According to HSE06, tetragonal NaAgIn<sub>2</sub>Te<sub>4</sub> in No. 82 has a computed widest DOS gap near the Fermi level E<sub>F</sub> of 1.466 eV and a computed HOMO-LUMO gap of 1.466 eV. According to mBJ, monoclinic In<sub>2</sub>Al<sub>5</sub>P<sub>4</sub>Sb<sub>3</sub> in No. 8 has a computed widest DOS gap near the Fermi level E<sub>F</sub> of 1.059 eV and a computed HOMO-LUMO gap of 1.059 eV. At the mBEEF level, orthorhombic Ca<sub>2</sub>Pd<sub>4</sub>SnGe<sub>3</sub> in No. 21 shows a D(E) averaged from about 0.4 eV below to about 0.4 eV above E<sub>F</sub> of 0.438 states/eV per atom. According to r2SCAN, a neutral Rb vacancy (site 2 of 2) in Rb3LaCl6 in R-3 (30-atom cell, from the pure elements) (remark: doubtful: it includes the strain energy of another functional's geometry) has a ΔE<sub>f</sub> of 5.8 eV. At the HSE06 level, neutral antisite strontium on the hafnium sublattice in tetragonal Ba<sub>2</sub>SrHf<sub>2</sub>O<sub>7</sub> in No. 139 (24-atom host supercell) shows a computed widest DOS gap near the Fermi level E<sub>F</sub> of 3.689 eV, a computed HOMO-LUMO gap of 0.000 eV, a total spin magnetic moment of the cell of 2 μB and a largest on-site spin moment of 0.595 μB. According to PBEsol, neutral antisite rhodium on the tungsten sublattice in cubic WRh<sub>7</sub> in No. 225 (supercell size: 32 atoms, chemical potential limit: Rh-rich) has a ΔE<sub>f</sub> of 0.0 eV. According to r2SCAN, a silver substitutional on copper in trigonal MgScCu<sub>2</sub>Ga<sub>2</sub> in No. 164 (1 out of 12) has a unit-cell parameter a of 4.275 angstrom, a length of lattice vector c of 6.135 angstrom, a mean dopant-site bond length (CN = 3) of 2.572 angstrom and a change in average atomic volume of 1.231 %. At the r2SCAN level, the (110) surface of orthorhombic Cs<sub>2</sub>Pd<sub>3</sub>S<sub>4</sub> in No. 69 (8.1 Å thick film) (remark: doubtful: a missing or small moment may come from starting with too little spin, or none) shows a computed VBM–CBM gap of 0.0 eV. According to r2SCAN, an aluminum substitutional on zinc (6-fold site) in orthorhombic Zn<sub>2</sub>VO<sub>4</sub> in No. 74 (1 out of 8) has a substitution energy E<sub>sub</sub> of -4.2 eV. At the r2SCAN level, Al₂SeSTe in Cc shows a D<sub>calc</sub> of 3.567 g/cc, a unit-cell parameter a of 10.22 angstrom, a b lattice parameter of 10.17 angstrom, an interaxial angle β in the conventional cell of 133.2 degrees and a mean Al–neighbor distance (4 nearest neighbors) of 2.418 angstrom. At the HSE06 level, tetragonal Sc<sub>5</sub>RhGa<sub>4</sub> in No. 123 (remark: doubtful) shows a D(E) averaged from about 0.2 eV below to about 0.2 eV above E<sub>F</sub> of 0.332 states/eV per atom. At the r²SCAN+D3(BJ) level, monoclinic Li<sub>3</sub>Al<sub>2</sub>GaO<sub>6</sub> in No. 8 (remark: doubtful: it includes the strain energy of another functional's geometry) shows an E<sub>form</sub> of -2.5 eV per atom. According to TM, the (100) surface of SnHgS2 in P-1 (11.2 Å film) has a D(E) averaged from about 0.2 eV below to about 0.2 eV above E<sub>F</sub> of 0.332 states/eV per atom. According to PBEsol, a silicon substitutional on aluminum (site 3 of 3) in trigonal Ga<sub>3</sub>Al<sub>3</sub>As<sub>4</sub>Sb<sub>2</sub> in No. 156 (1 out of 12) has a computed HOMO-LUMO gap of 0.000 eV. At the r2SCAN level, Sb substituting for Mo in WC-type MoN in P-6m2 (12.5% Sb) shows a unit-cell parameter a of 2.886 angstrom, a length of lattice vector c of 2.962 angstrom, a mean dopant-site bond length (CN = 6) of 2.401 angstrom and a change in average atomic volume of 6.082 %. At the r2SCAN level, a rhenium substitutional on molybdenum in cubic TaMoNiAl in No. 216 (Re doping level: 25%) shows a unit-cell parameter a of 6.157 angstrom, a mean dopant-site bond length (CN = 8) of 2.658 angstrom and a change in average atomic volume of -0.429 %. At the PBEsol+DMFT level, a two-dimensional crystal of monoclinic NiS<sub>2</sub> in No. 14 (number of layers: 1) shows a largest paramagnetic-state d-shell local moment at long times of 0.012 μB and a largest equal-time local magnetic moment of any d shell of 0.953 μB. According to r2SCAN, Ga substituting for Co (next to 1 Cu, 1 In and 6 Sb) in In3Cu2Co2Sb3 in P3m1 (1 in 6) (remark: doubtful) has a substitution energy E<sub>sub</sub> of 0.2 eV. In the lab, CdCl2 (R-3m) shows a = 3.854, c = 17.46 Å (hexagonal) and a density of 4.047 g/cm³ (298 K, specific gravity). At the r²SCAN+D3(BJ) level, rhombohedral CdCl<sub>2</sub> in No. 166 shows a unit-cell parameter a of 3.842 angstrom, a length of lattice vector c of 17.37 angstrom, a D<sub>calc</sub> of 4.112 g/cc, an average nearest-neighbor distance of 2.642 angstrom and an average spacing between adjacent layers of 5.791 angstrom. At the r2SCAN level, Mn substituting for Fe in Ruddlesden-Popper Sr3Fe2O6 in I4/mmm (1 in 8) (remark: not the ground state) shows a unit-cell parameter a of 3.896 angstrom, a length of lattice vector c of 20.00 angstrom, a mean dopant-site bond length (CN = 5) of 1.961 angstrom and a change in average atomic volume of -0.064 %. At the r²SCAN+rVV10 level, the (001) surface of Ruddlesden–Popper K<sub>2</sub>NiF<sub>4</sub> (6.5 Å thick film) (remark: not the ground state) shows a largest on-site spin moment of 1.722 μB. According to rVV10, FeRhSe2 in P-4m2 has a D(E) averaged from about 0.2 eV below to about 0.2 eV above E<sub>F</sub> of 0.505 states/eV per atom and an average band velocity magnitude at E<sub>F</sub> of 3.616 10⁵ m/s. At the rMS-RPBEl level, cubic CsRbV<sub>2</sub>N<sub>4</sub> in No. 216 (remark: doubtful) shows a reciprocal of the direction-averaged inverse hole effective mass of 0.290 mₑ. At the PBEsol level, V substituting for Cu in CuCNS in P63mc (1 in 8) shows a total spin magnetic moment of the cell of 4.002 μB and a largest on-site spin moment of 2.645 μB.